Simulation summary

* tetragonal Pd3Co4 in I4/mmm, tetragonal: DFT-r2SCAN log-log slope of magnetic moment versus volume 0.30, modulus of hydrostatic compression 192 GPa